DFT results

GGA-PBE predicts that rhombohedral potassium sodium bismuth oxide (KNaBi₂O₆) in R3, #146 has a calculated smallest direct gap of 1.260 eV.

GGA-PBEsol predicts that CuNi3Ag2Sn2 in Pmm2 (remark: doubtful: it relaxed to a cell whose proportions differ from the given one's by over 8%) has a density of states within about 0.2 eV of the Fermi level of 0.495 states/eV per atom.

GGA-PBEsol gives spinel CoCr2O4 in Fd-3m (-1.6% biaxial strain in the (001) plane) a largest spin moment on one atom of 2.721 μB, an energy relative to the unstrained cell of 4.070 meV/atom and a mean in-plane stress, positive in tension of -3.764 GPa.

Tersoff (force field) predicts that rhombohedral SiGe in R3m, #160 ((0001)-plane biaxial strain: +1.6%) has a volume of 21.8 Å³ per atom.

GGA-PBE predicts that tetragonal GeSi₁₁ in P-4m2, #115 (+3.6% equibiaxial strain in (001), other strain components zero) has a mean electron mass of 0.28 electron masses.

GGA-PBEsol gives monoclinic GeSi₂ in Cm, #8 ((001)-plane biaxial strain: -0.75%) a volume of 20.8 Å³ per atom.

GGA-PBEsol gives NbRuSi in F-43m (on the lattice of VRuSi) a mean distance to the nearest neighbour of 2.449 Å and a mean distance from the Nb site to its 4 nearest neighbours of 2.449 Å.

GGA-PBE gives W3Al in Immm a lattice constant a of 3.209 Å, a lattice constant b of 4.452 Å, a lattice constant c of 8.853 Å, a density of 15.19 g/cm³, a mean distance to the nearest neighbour of 2.691 Å and a shortest distance from Al to its first shell of neighbours of 2.744 Å.